First-principles data

cubic LiCo₂O₄ (Fd-3m) by r²SCAN => crystal density 5.04 g/cm³, E_hull (compound itself excluded from the hull) -35 meV atom⁻¹, cohesive energy per atom 4.72 eV/atom, electronic density of states at the Fermi level N(E_F) 0.60 per eV per atom
rhombohedral Mn₂PtVO₆ (R3) by r2SCAN+rVV10 => crystal density 7.00 g/cm³, E_hull (compound itself excluded from the hull) 264 meV atom⁻¹, cohesive energy per atom 5.31 eV/atom
orthorhombic Cu₃Pd₄O₈ (Immm) by r²SCAN => crystal density 6.25 g/cm³, E_hull (compound itself excluded from the hull) 57 meV atom⁻¹, cohesive energy per atom 3.99 eV/atom, electronic density of states at the Fermi level N(E_F) 0.30 per eV per atom
tetragonal Ti₃Te (I-4) by r²SCAN => crystal density 6.13 g/cm³, E_hull (compound itself excluded from the hull) 11 meV atom⁻¹, cohesive energy per atom 4.50 eV/atom, electronic density of states at the Fermi level N(E_F) 0.71 per eV per atom
Sr2ScP2Cl (P-3m1), no spin by r²SCAN => crystal density 3.45 g/cm³, cohesive energy per atom 4.39 eV/atom
rhombohedral Mo₂O₃ (R-3c) by HSE => crystal density 7.78 g/cm³
Ni5Be4P (R-3m) by r²SCAN => crystal density 6.58 g/cm³, E_hull (compound itself excluded from the hull) 44 meV atom⁻¹, cohesive energy per atom 4.61 eV/atom, electronic density of states at the Fermi level N(E_F) 0.38 per eV per atom
Ca5Pt3Au2 (Cmcm) by r²SCAN => crystal density 8.28 g/cm³, E_hull (compound itself excluded from the hull) 3 meV atom⁻¹, electronic density of states at the Fermi level N(E_F) 0.32 per eV per atom